Calculated properties

MgGaAlSe$_4$ (I-4, tetragonal) / r2SCAN+rVV10 / computed band gap: 2.82 eV